DFT results

We ran r2SCAN+rVV10 on the band of the antisymmetric N-H stretch of hydrogen-bonded NH2 bonded to N (mixed with the N-H stretch of NH bonded to Mo and N; one mode per cell) at the reacting site after the step N-MoF5* + N2H4 → N-MoF4(NHNH2)* + HF (earlier: MoF6 binds at N-H and loses F as HF; one surface proton had also moved) on NH2/NH-terminated β-Si3N4(0001) (6.0 NH2 nm⁻², 6.0 NH nm⁻²) (1.5 nm² per periodic cell) (remark: such values missed their lab check in r2SCAN+rVV10; the product may have lower forms; rough for a hydrogen-bonded group) and found that its fundamental frequency in the Morse oscillator model is 3354 1/cm.
We ran r2SCAN+rVV10 on the band of the O-H stretch of hydrogen-bonded OH bonded to Ge (one mode per cell) at the reacting site after the step O-H* + Hf(NMe2)4 → O-Hf(NMe2)3* + HNMe2 on (2×1)-reconstructed Ge(100) surface with each dimer capped by one OH and one H and all OH on the same side of the row (1.3 nm² per periodic cell) (remark: the product may have lower forms; rough for a hydrogen-bonded group) and found that its fundamental frequency in the Morse oscillator model is 2819 1/cm.